## Sr₃Ti₂O₇ (Ruddlesden-Popper), (001) film at -1% biaxial strain, space group I4/mmm, the ideal Ruddlesden-Popper cell's axes a ≤ b, single domain at 0 K and fixed strain
GGA-PBEsol results
remark: the same calculation in r2SCAN+rVV10 missed its lab check
secant permittivity along the film normal between ±1 MV/cm: 32.7
field-induced polarization perpendicular to the film at 1 MV/cm: 2.81 μC cm⁻²
stored energy density at an out-of-plane field of 1 MV/cm: 1.40 J/cm³